* underdense amorphous InGaZnO4 of density 5.53 g/cm³, mean spectrum of 8 random O atoms, no defects, quench #5, broadening = 1 eV, energy calibrated to expt. ZnO peak: r2SCAN with a full core hole (remark: not checked against measurements; a learned potential made the glass) O K-edge XAS cross section at the maximum of the sole peak 1.04 Mb
* H_i in a-In-W-Zn-O (In:W:Zn = 3:1:2), 155-atom supercell, sample 5, EF at the CBM, referenced to ½H2: HISS (remark: a learned potential made the glass; not checked against measurements; includes a lasting rearrangement of the glass) minimum E_form over sites (q = -1, hydroxyl next to 2 trapped electrons) -2.08 eV